First-principles data

transition-state theory on rev-vdW-DF2//r2SCAN+rVV10 run on a-Ta2O5 with 4.7 OH/nm², reaction O-Ti(OiPr)3* + H2O → O-Ti(OH)(OiPr)2* + iPrOH (co-reactant's ligand exchange; following O-H* + Ti(OiPr)4 → O-Ti(OiPr)3* + iPrOH; the grafted Ti is bonded to two O and one OH of the surface), 1.27 nm² simulation cell (remark: r2SCAN+rVV10 missed its lab check on barriers; one patch of a glass that a learned potential made; the barrier may be largely the molecule's release from another site; the products lie above the transition state) finished: log10 of the rate constant in s⁻¹ from the adsorbed state at 300 °C = 6.6, log10 of the rate constant in s⁻¹ from the adsorbed state at 400 °C = 7.4
transition-state theory on r2SCAN+rVV10 run on bare Cu(111), reaction CoCp(CO)2 → Co(C5H5)(CO)* + CO* (dissociative adsorption), 0.88 nm² cell (remark: this method missed its lab check on barriers; a structure isn't fully relaxed) finished: log10 of the rate constant in s⁻¹ from the adsorbed state at 100 °C = 9.4, log10 of the rate constant in s⁻¹ from the adsorbed state at 200 °C = 10.2, log10 of the rate constant in s⁻¹ from the adsorbed state at 300 °C = 10.6, log10 of the rate constant in s⁻¹ from the adsorbed state at 400 °C = 11.0
transition-state theory on HSE06-D3(BJ)//r2SCAN+rVV10 with a ωB97M-V cluster correction run on fully OH-capped Si(111) (1:1 ratio of OH to top-layer Si), etch step (*Si)3Si(OH) + HCl(g) → (*Si)3SiCl + H2O(g) (HCl replacing OH), lateral cell size: 1.15 nm² (remark: r2SCAN+rVV10 missed its lab check on barriers; a higher saddle may lie on the way; the saddle covers only a later part of the step) finished: log10 of the rate constant in s⁻¹ for reaction from the adsorbed state at 25 °C = 2.2, log10 of the rate constant in s⁻¹ for reaction from the adsorbed state at 250 °C = 6.8, log10 of the rate constant in s⁻¹ for reaction from the adsorbed state at 600 °C = 9.2
transition-state theory on r2SCAN+rVV10 run on amorphous Si2N2O with 1.7 × 10¹⁴ NH2/cm², 3.4 × 10¹⁴ OH/cm² and 3.4 × 10¹⁴ NH/cm², etch step (*NH)2(*O)Si(OH) + H2O(g) + H2O(g) → (*NH)2Si(OH)2 + *OH + H2O(g) (H2O breaking the Si-O back bond, with a second H2O as the proton's relay), Si site with initial bond lengths Si-O 1.62, 1.66 Å and Si-N 1.70, 1.73 Å, breaking the 1.66 Å bond, 1.18 nm² cell (remark: this method missed its lab check on barriers; its edge-sharing tetrahedra may be unusually reactive; one patch of a glass that a learned potential made; one site of one small amorphous model; the surface is metastable, as it has a lower form) finished: log10 of the rate constant in s⁻¹ for reaction from the adsorbed state at 25 °C = -25.1, log10 of the rate constant in s⁻¹ for reaction from the adsorbed state at 250 °C = -9.3, log10 of the rate constant in s⁻¹ for reaction from the adsorbed state at 600 °C = -1.0
transition-state theory on r2SCAN+rVV10 run on bare α-quartz SiO2(0001), closed by siloxane bridges, etch step (*O)3SiF + HF(g) + HF(g) → (*O)2SiF2 + *OH + HF(g) (HF breaking the Si-O back bond, with a second HF as the proton's relay; once the site has reacted with 1 HF), 1.44 nm² cell (remark: this method missed its lab check on barriers; the products lie above the transition state) finished: log10 of the rate constant in s⁻¹ for reaction from the adsorbed state at 25 °C = 0.5, log10 of the rate constant in s⁻¹ for reaction from the adsorbed state at 250 °C = 5.0, log10 of the rate constant in s⁻¹ for reaction from the adsorbed state at 600 °C = 7.3
transition-state theory on r2SCAN+rVV10 run on otherwise clean Si(001)-2×1 with rebonded SB steps, reaction Cl* + H* → HCl(g) (recombinative desorption) at the two atoms of the upper terrace's last dimer (Ge-Cl and Ge-H), 4.73 nm² cell (remark: this method missed its lab check on barriers; a structure isn't fully relaxed; the products lie above the transition state; the saddle may be that of another motion; the steps were kept buckled, though a level form with spins is lower in some methods) finished: log k (base 10, s⁻¹), 400 °C = 0.8, log k (base 10, s⁻¹), 600 °C = 4.0, log k (base 10, s⁻¹), 800 °C = 6.0, log k (base 10, s⁻¹), 1000 °C = 7.3
transition-state theory on RPBE//r2SCAN+rVV10 run on Ge(111) surface with each topmost Ge atom bonded to one H atom, etch step (*Ge)GeCl3 → *GeCl + GeCl2(g) (GeCl2 leaving; once the site has reacted with 2 HCl), lateral cell size: 1.25 nm² (remark: r2SCAN+rVV10 missed its lab check on barriers) finished: log10 of the first-order rate constant (s⁻¹) for crossing the reaction barrier at 25 °C = 4.6, log10 of the first-order rate constant (s⁻¹) for crossing the reaction barrier at 250 °C = 8.4, log10 of the first-order rate constant (s⁻¹) for crossing the reaction barrier at 600 °C = 10.5
transition-state theory on HSE06-D3(BJ)//r2SCAN+rVV10 run on hydroxylated hexagonal La2O3(0001) with a surface OH concentration of 10.0 × 10¹⁴ cm⁻², reaction O-TaCl4* + H2O → O-TaCl3(OH)* + HCl (co-reactant's ligand exchange; following O-H* + TaCl5 → O-TaCl4* + HCl; the grafted Ta is bonded to two O of the surface; one surface proton has also moved), 1.20 nm² simulation cell (remark: r2SCAN+rVV10 missed its lab check on barriers; a lower path may exist; the products lie above the transition state; the saddle may be that of another motion) finished: log10 of the rate constant in s⁻¹ from the adsorbed state at 300 °C = 7.9, log10 of the rate constant in s⁻¹ from the adsorbed state at 400 °C = 8.8
transition-state theory on r2SCAN+rVV10 run on θ-TaN(0001) terminated by a full layer of NH at the sites of the next N layer, reaction N-H* + Hf(NMe2)4 → N-Hf(NMe2)3* + HNMe2 (first ligand exchange), 0.89 nm² simulation cell (remark: this method missed its lab check on barriers; a higher saddle may lie on the way; crowded by its periodic images; its electronic state is in doubt) finished: log10 of the rate constant in s⁻¹ from the adsorbed state at 100 °C = 6.8, log10 of the rate constant in s⁻¹ from the adsorbed state at 200 °C = 8.1, log10 of the rate constant in s⁻¹ from the adsorbed state at 300 °C = 8.9, log10 of the rate constant in s⁻¹ from the adsorbed state at 400 °C = 9.5
transition-state theory on r2SCAN+rVV10 run on AlN(10-10) passivated with NH2 on Al and H on N, one on each top-layer atom, reaction N-H* + SiCl4 → N-SiCl3* + HCl (first ligand exchange), 0.93 nm² simulation cell (remark: this method missed its lab check on barriers; the products lie above the transition state; the saddle may be that of another motion) finished: log10 of the rate constant in s⁻¹ from the adsorbed state at 400 °C = 8.8
transition-state theory on r2SCAN+rVV10 run on otherwise clean GaP(110), reaction AsH2C(CH3)3(g) + CH3* → AsHC(CH3)3* + CH4(g) (exchange with a surface group; the molecule's H atom bonds to the surface group's C atom, and the rest of the molecule stays on the surface) at a surface Ga atom, a neighbouring P bears H, 1.25 nm² cell (remark: not checked against measurements) finished: log10 of the rate constant (s⁻¹) for reaction from the adsorbed state at 400 °C = 0.3, log10 of the rate constant (s⁻¹) for reaction from the adsorbed state at 550 °C = 2.5, log10 of the rate constant (s⁻¹) for reaction from the adsorbed state at 700 °C = 4.0
transition-state theory on HSE06-D3(BJ)//r2SCAN+rVV10 run on amorphous ZrF4, ligand transfer F* + AlCl(CH3)2 → Cl* + AlF(CH3)2, which hands Cl to a top Zr atom (originally bonded to 6 F), 1.39 nm² cell (remark: r2SCAN+rVV10 missed its lab check on barriers; a higher saddle may lie on the way; a lower path may exist; one site of one small amorphous model; the products lie above the transition state) finished: log10 of the rate constant (s⁻¹) from the adsorbed state at 150 °C = 7.3, log10 of the rate constant (s⁻¹) from the adsorbed state at 250 °C = 8.5, log10 of the rate constant (s⁻¹) from the adsorbed state at 350 °C = 9.3